{"formula": "ScPtGa", "sg": "Pnma", "xc": "RPBE", "remark": "not checked against measurements", "ballistic-limit conductance per cross-sectional area, current crossing the (001) plane [×10¹⁵ S/m²]": 0.377, "ballistic-limit conductance per cross-sectional area, current crossing the (100) plane [×10¹⁵ S/m²]": 0.628, "ballistic-limit conductance per cross-sectional area, current crossing the (010) plane [×10¹⁵ S/m²]": 0.517, "ballistic-limit conductance per cross-sectional area, current crossing the (110) plane [×10¹⁵ S/m²]": 0.592, "ballistic-limit conductance per cross-sectional area, current crossing the (101) plane [×10¹⁵ S/m²]": 0.575, "ballistic-limit conductance per cross-sectional area, current crossing the (011) plane [×10¹⁵ S/m²]": 0.493}